Simulation summary

| Crystal | Space group | Case | Method | Remark | Axial hyperfine parameter b of ⁹¹Zr (defined by A∥ = a + 2b) [MHz] |
|---|---|---|---|---|---|
| monoclinic zirconia | - | magnesium substituting for zirconium neighboring yttrium substituting for zirconium, charge 0, spin 1/2, about C1 symmetry, nucleus: Zr with 7 O at 2.06 to 2.32 Å, 2.32 Å from the atom with the most spin | HSE06 | the isotropic part lacks core polarization | -0.55 |
| HZO (HfZrO4) | No. 7 | scandium substituting for hafnium neighboring tungsten substituting for hafnium, polar orthorhombic phase, Hf and Zr in alternate (001) planes, charge 0, spin 1/2, about C1 symmetry, nucleus: Zr with 7 O at 2.03 to 2.27 Å, 3.41 Å from the atom with the most spin | r2SCAN on HSE06 geometries | hardly checked against measurements for such a metal; the isotropic part lacks core polarization; in a test radical the isotropic part was over 25% off the all-electron value | -0.64 |